a-InGaZnO$_{4}$ obtained at a quenching rate of 270 K ps⁻¹, O atom (bonded to 1 In, 1 Ga and 2 Zn at 1.91 to 2.18 Å), melt-quench model no. 7, without defects by r2SCAN meta-GGA (remark: such values missed their lab check; a learned potential made the glass) -> oxygen-17 quadrupolar coupling C_Q 2.13 MHz, η (EFG) 0.27